Computed values

| Crystal | Symmetry | System | Method | Remark | Result |
|---|---|---|---|---|---|
| CdAuSn | F-43m | - | SevenNet-0 (machine-learned potential) | - | V/N 24.6 Å³/atom |
| GaAlB3N5 | R3m | at 5 GPa | HSE06 | - | calculated band gap Eg 3.57 eV |
| Cd3SeTe2 | Pmm2 | - | PBEsol | without LO-TO splitting | highest optical phonon frequency at Γ 183 cm⁻¹ |
| In₅AlP₂As₄ | R3 | - | MACE-MPA-0 (machine-learned potential) | - | Debye temperature from elastic wave velocities 253.8 K |